DFT results

formula	symmetry	theory	remark	energy of formation [eV per atom]
SrInN	P4/nmm, no. 129	PET-MAD-S 1.6 (machine-learned potential)	doubtful: it includes the strain energy of another functional's geometry	-0.64
GaIn₃N₃As	P3m1, no. 156	DFT (PBEsol)	-	0.02